Pnma Pt2Ge3(100) on Pmc21 AlGaN2(010) [wurtzite (10-10)]
functional: r2SCAN+rVV10
shortest nearest-neighbour distance across the interface: 1.87 Å
potential step due to the interface dipole: 0.384 eV

Pnma SrHfO3(010)/P4/nmm AgLaOS(102), coincidence cell 3
functional: r2SCAN+rVV10 with HSE06 band edges
valence band offset E_v(SrHfO3) − E_v(AgLaOS): -1.43 eV
conduction band offset E_c(SrHfO3) − E_c(AgLaOS): 1.92 eV

R-3m LaCuO2(01-12)/Cmcm DyCl3(001)
functional: r2SCAN+rVV10 with HSE06 band edges
remark: 4f levels left out
valence band offset E_v(LaCuO2) − E_v(DyCl3): 0.865 eV
conduction band offset E_c(LaCuO2) − E_c(DyCl3): -0.104 eV

Fm-3m NaCl(110) on Pmc21 ScAlN2(010) [wurtzite (10-10)], fit 2
functional: r2SCAN+rVV10
work of interfacial separation: 0.760 J/m²
shortest nearest-neighbour distance across the interface: 2.33 Å
potential step due to the interface dipole: -0.289 eV

Tl2Ge2O7 (No. 14)
functional: DFT (r2SCAN)
lightest principal electron mass: 0.20 m_0
largest principal value of the conduction-band effective mass tensor: 0.22 m_0
vertical energy gap from the conduction band edge to the next band up: 2.45 eV
minimum CB to CB+1 separation ΔE_min around the CBM: 2.18 eV
splitting between the spin-up and spin-down conduction band minima: 0.00 eV
smallest principal effective mass of holes: 1.57 m_0

Fm-3m PbS(110) covered by Fm-3m YB12(110)
functional: r2SCAN+rVV10 with HSE06 band edges
remark: this method failed a lab check: a barrier's change between two metals on one substrate
Schottky barrier to the valence band: 0.713 eV

Mn4Fe10AlB4 (P-4m2)
functional: DFT (r2SCAN)
ρ_calc: 7.24 g/cm³
energy relative to competing phases: 66 meV/atom
cohesive energy per atom: 4.80 eV atom⁻¹
density of states at the Fermi energy: 0.53 per eV per atom

InxGa1−xSb (x = 0.3125)/In0.3125Al0.6875As0.5625Sb0.4375 heterojunction, strained to In0.125Al0.875Sb (001)
functional: HSE06 + spin-orbit coupling
conduction band offset E_c(In0.3125Al0.6875As0.5625Sb0.4375) − E_c(In0.3125Ga0.6875Sb): 0.238 eV
valence band offset E_v(In0.3125Ga0.6875Sb) − E_v(In0.3125Al0.6875As0.5625Sb0.4375): 0.458 eV
calculated bandgap of In0.3125Ga0.6875Sb: 0.299 eV
calculated bandgap of In0.3125Al0.6875As0.5625Sb0.4375: 0.995 eV